Calculated properties

Formula & Space group & Case & Method & Remark & Result \\
\hline
NbScAs & No. 129 & - & DFT-PBEsol & - & volume 18.0 Å³ per atom \\
SrCuSi & P63/mmc & - & DFT-PBEsol & - & density of states within about 0.2 eV of the Fermi level 0.699 states/eV per atom; Drude plasma energy (mean over directions) 4.856 eV; Drude plasma energy (in the basal plane) 5.891 eV; Drude plasma energy (along c) 1.153 eV; resistivity times mean free path, ρλ (mean over directions) 13.67 10⁻¹⁶ Ω m²; resistivity times mean free path, ρλ (in the basal plane) 9.472 10⁻¹⁶ Ω m² \\
NiFe$_2$Re & No. 123 & under 2.5 GPa & SOGGA & doubtful: it relaxed to a cell whose proportions differ from the given one's by over 8%; without LO-TO splitting & top optical phonon 271 cm⁻¹ \\
Ag$_3$PdHf$_2$ & No. 99 & - & DFT-PBEsol & - & volume 17.6 Å³ per atom \\
CdLaMg$_2$P$_3$ & No. 194 & - & optB86b-vdW & - & hole mass (harmonic mean over directions) 0.216 m_e \\
Zn$_3$V$_2$NbTi$_6$ & No. 65 & - & SevenNet-l3i5 (machine-learned potential) & - & bulk modulus 125 GPa \\
SnNiF$_6$ & No. 148 & under 10 GPa & MACE-MPA-0 (machine-learned potential) & without LO-TO splitting & top optical phonon 627 cm⁻¹ \\
RuNi$_5$Zr$_4$Hf$_2$ & No. 107 & - & SevenNet-l3i5 (machine-learned potential) & - & volume 16.7 Å³ per atom \\
AlFe$_2$MoN & No. 123 & - & r2SCAN+rVV10 & doubtful: it includes the strain energy of another functional's geometry & energy of formation -0.27 eV per atom \\
Nb2RuAl3 & R-3m & - & DFT-PBEsol & - & elastic constant C33 292.1 GPa; elastic constant C44 106.2 GPa; Drude plasma energy (mean over directions) 3.947 eV; Drude plasma energy (in the basal plane) 4.015 eV; Drude plasma energy (along c) 3.807 eV; resistivity times mean free path, ρλ (mean over directions) 11.72 10⁻¹⁶ Ω m² \\
IrCoSi2 & Pmn21 & on the lattice of IrPdSi2 & DFT-r2SCAN & - & mean distance to the nearest neighbour 2.386 Å; mean distance from the Co site to its 10 nearest neighbours 2.653 Å \\
B19 IrW & No. 51 & - & DFT-PBEsol & without LO-TO splitting & top optical phonon 188 cm⁻¹ \\
Sn$_2$ZrSe$_6$ & No. 164 & at the lattice parameters of ZrPt$_2$Se$_6$ & r2SCAN+D3(BJ) & - & lowest optical phonon at the zone centre (negative if imaginary) 36.85 cm⁻¹ \\
TiF & R-3m & at 1.5 GPa & r2SCAN+D3(BJ) & without LO-TO splitting & top optical phonon 549 cm⁻¹ \\
P2Te5 & Fdd2 & - & HISS & - & calculated band gap 1.23 eV \\
ScFr$_3$F$_6$ & No. 87 & - & DFT-r2SCAN & - & lowest optical phonon at the zone centre (negative if imaginary) 22.04 cm⁻¹; mean electronic relative permittivity 2.367; long-wavelength refractive index (mean over directions) 1.538; birefringence (extraordinary less ordinary index) 0.008 \\
MoW$_3$ & No. 65 & - & PET-OMAD-S (machine-learned potential) & - & energy of formation 0.00 eV per atom \\
CdAsP & No. 24 & - & DFT-PBEsol & - & calculated smallest direct gap 1.088 eV \\
iron monoboride & No. 187 & - & DFT-HSE06 & - & density of states within about 0.2 eV of the Fermi level 0.269 states/eV per atom; mean Fermi velocity 5.766 10⁵ m/s \\
Al$_4$GdY & No. 216 & - & SOGGA & without LO-TO splitting & top optical phonon 403 cm⁻¹ \\
Cr3Si-type PtTi$_3$ & - & ε$_{biax}$ = +2% in the (111) plane, all other strains zero & PET-OMAD-S (machine-learned potential) & - & energy relative to the unstrained cell 12.85 meV/atom; mean in-plane stress, positive in tension 6.410 GPa \\
CsGeFBr$_2$ & No. 11 & - & DFT (LDA) & - & energy of formation -1.90 eV per atom \\
Ga$_2$ZrLuLa & No. 119 & - & optB88-vdW & - & volume 24.7 Å³ per atom \\
Ni$_3$Rh$_2$ & No. 71 & ε$_{biax}$ = -1.5% in the (100) plane, all other strains zero & DFT-PBEsol & without LO-TO splitting & top optical phonon 283 cm⁻¹ \\